Calculated properties

Q: What does r2SCAN meta-GGA give for tetragonal Ga4MnTi (P4/mmm)?
A: The resistivity times mean free path along worst axis is 105 ×10⁻¹⁶ Ω m².

Q: What does r²SCAN+rVV10 give for monoclinic vanadium diselenide (C2/m)?
A: The resistivity times mean free path along worst axis is 465 ×10⁻¹⁶ Ω m² and the spin polarisation of current is -38 %.